First-principles data

* amorphous SiO2 with 4.1 OH per 100 Å² of surface, reaction O-H* + MoCl5 → O-MoCl4* + HCl at a full inhibitor layer of (dimethylamino)trimethylsilane (bound by SiMe3(NMe2) + H* → SiC3H9* + C2H7N; 2.8 per nm²), simulation cell cross-section 1.45 nm²: HSE06-D3(BJ)//r2SCAN+rVV10 (remark: not checked against measurements; an unconfirmed saddle; one patch of a glass that a learned potential made; the slab has a lower form) transition-state energy (relative to the separated reactants) 1.75 eV, activation barrier (from the adsorbed state) 2.48 eV, shift of the transition-state energy by the inhibitor (inhibited less uninhibited surface, each at its best site) 2.26 eV
* clean W(110), reaction AlMe2(OiPr) → AlC4H10O* + CH3* (AlMe2(OiPr) = isopropoxodimethylaluminium) at a full inhibitor layer of (dimethylamino)trimethylsilane (bound by SiMe3(NMe2) → SiC5H14N* + ½ H2; 2.0 per nm²), simulation cell cross-section 1.48 nm²: r2SCAN+rVV10 (remark: not checked against measurements; from a constrained structure, not a true saddle; the top may be a constrained point on the way into the layer) transition-state energy (relative to the separated reactants) 0.30 eV, shift of the transition-state energy by the inhibitor (inhibited less uninhibited surface, each at its best site) 3.28 eV
* amorphous Al2O3 with 7.2 OH per 100 Å² of surface, reaction O-[C4H12NSi]* + Mo(NtBu)2(NMe2)2 → O-Mo(NtBu)2(NMe2)* + [C4H12NSi]NMe2 (Mo(NtBu)2(NMe2)2 = bis(tert-butylimido)bis(dimethylamido)molybdenum) at a full inhibitor layer of bis(dimethylamino)dimethylsilane (bound by SiMe2(NMe2)2 + H* → SiC4H12N* + C2H7N; 1.8 per nm²), simulation cell cross-section 1.11 nm²: HSE06-D3(BJ)//r2SCAN+rVV10 (remark: not checked against measurements; a higher saddle may lie on the way; an unconfirmed saddle; one patch of a glass that a learned potential made; the slab has a lower form) transition-state energy (relative to the separated reactants) 2.94 eV
* bare Cu(111), reaction C4H4N* + H2O → pyrrole + OH* at a full inhibitor layer of pyrrole (bound by pyrrole → C4H4N* + ½ H2; 4.0 per nm²), 1.48 nm² cell: optB88-vdW//r2SCAN+rVV10 (remark: r2SCAN+rVV10 missed its lab check on layers' densities and losses) transition-state energy (relative to the separated reactants) -0.18 eV, reaction energy (from the separated reactants to the adsorbed products) -0.41 eV, reaction energy (from the separated reactants to the separated products, with the surface annealed) 0.42 eV
* amorphous Si3N4 with 4.3 NH2 and 4.3 NH per nm², reaction N-H* + MoCl5 → N-MoCl4* + HCl at a full inhibitor layer of hexafluoroacetylacetone (enol) (bound by Hhfac + NH2* → C5HO2F6* + NH3; 1.7 per nm²), less one molecule per cell,, 1.16 nm² cell: rev-vdW-DF2//r2SCAN+rVV10 (remark: not checked against measurements; its edge-sharing tetrahedra may be unusually reactive; one patch of a glass that a learned potential made; the slab has a lower form) transition-state energy (relative to the separated reactants) 0.00 eV, activation barrier (from the adsorbed state) 1.09 eV, shift of the transition-state energy by the inhibitor (inhibited less uninhibited surface, each at its best site) 0.84 eV, reaction energy (from the separated reactants to the adsorbed products) -0.47 eV, reaction energy (from the separated reactants to the separated products) -0.31 eV
* bare Ru(0001), reaction [C2F3O2]* + HfCl4 → Cl* + [C2F3O2]HfCl3* at a full inhibitor layer of CF3COOH (bound by CF3COOH → C2O2F3* + ½ H2; 6.3 per nm²), 1.57 nm² cell: rev-vdW-DF2//r2SCAN+rVV10 (remark: not checked against measurements; a higher saddle may lie on the way; from a constrained structure, not a true saddle) transition-state energy (relative to the separated reactants) 2.04 eV, activation barrier (from the adsorbed state) 2.31 eV
* amorphous HfO2 with 6.7 OH per 100 Å² of surface, reaction MoO2Cl2 → MoO2Cl* + Cl* at a full inhibitor layer of butanethiol (bound by BuSH + OH* → C4H9S* + H2O; 3.3 per nm²), simulation cell cross-section 1.19 nm²: optB88-vdW//r2SCAN+rVV10 (remark: not checked against measurements; from a constrained structure, not a true saddle; one patch of a glass that a learned potential made) transition-state energy (relative to the separated reactants) -0.67 eV, activation barrier (from the adsorbed state) 0.57 eV, shift of the transition-state energy by the inhibitor (inhibited less uninhibited surface, each at its best site) 0.85 eV
* bare (100) face of TiN, reaction Ru(dmbd)(CO)3 → Ru(dmbd)(CO)2* + CO* (Ru(dmbd)(CO)3 = tricarbonyl(2,3-dimethylbutadiene)ruthenium) at a full inhibitor layer of acetylacetone (enol) (bound by Hacac → C5H7O2* + ½ H2; 3.4 per nm²), simulation cell cross-section 1.78 nm²: rev-vdW-DF2//r2SCAN+rVV10 (remark: not checked against measurements; from a constrained structure, not a true saddle) transition-state energy (relative to the separated reactants) 3.63 eV, shift of the transition-state energy by the inhibitor (inhibited less uninhibited surface, each at its best site) 4.19 eV
* amorphous Ta2O5 with 4.7 OH per nm², reaction [C4H9S]* + MoCl5 → Cl* + [C4H9S]MoCl4 at a full inhibitor layer of butanethiol (bound by BuSH + OH* → C4H9S* + H2O; 3.1 per nm²), 1.27 nm² cell: rev-vdW-DF2//r2SCAN+rVV10 (remark: not checked against measurements; a higher saddle may lie on the way; from a constrained structure, not a true saddle; one patch of a glass that a learned potential made; other bonds change too; the products lie above the transition state; the slab has a lower form) transition-state energy (relative to the separated reactants) -1.06 eV
* silicon-rich amorphous SiN:H network in which H makes up 13% of the atoms (Si52N56H16 cell), reaction Si-Si + H2O → Si-OH + H-Si of one molecule with one Si-Si bond, single reaction site chosen for low E_TS, 2.6 Å bond, first shell of attacked Si: 2 N and 2 Si, of leaving Si: 1 N and 3 Si, θ at the leaving atom = 109°, 112° and 126° relative to the bond: r2SCAN+rVV10 (remark: barely checked against measurements; the glass is a bond-switching model; probably about 0.2 eV too low, to judge by coupled cluster on molecules) transition-state energy (relative to the free gas and the empty glass) 0.13 eV, activation barrier (from the molecule's lowest state beside the bond) 0.85 eV